Compound; Space group; Case; Functional; Result
WMn3B4; Pm; (101) surface plane; r²SCAN; surface energy 2.75 J/m²
CaCrTeO6; Cc; -; r²SCAN+U; "maximum local magnetic moment 1.68 Bohr magnetons; magnetization 0.00 T; ferromagnetic stabilization energy relative to the lowest competing magnetic order -1 meV per magnetic atom"
B2 ScPt; -; -; GGA-PBEsol; bulk elastic modulus 152 GPa
Li6Y(BO3)3; P21/c; (010) surface; r²SCAN; ionization energy 5.27 eV
LaZnGa; P63/mmc; -; r²SCAN; net magnetization 0.00 μB per atom
Ru4Rh5; I4/mmm; -; r²SCAN with the coupling to phonons; γ (r2SCAN, with SOC correction if any) 28.68 mJ/(mol K²)
Cs3P7; P41; -; HSE; calculated E_g^dir 3.14 eV
Mg3ZnSe4; P-43m; -; r²SCAN; formation energy per atom -1.30 eV per atom